DFT results

formula  symmetry  theory  result
Cs2HgU3S8  Cm  r²SCAN+rVV10  average Bader volume per Cs atom 39.6 Å^3; average Bader volume per Hg atom 42.8 Å^3; average Bader volume per U atom 19.1 Å^3; average Bader volume per S atom 33.0 Å^3
Cr2Se9  C2/c, No. 15  r²SCAN+rVV10  average Bader volume per Cr atom 10.2 Å^3; average Bader volume per Se atom 28.3 Å^3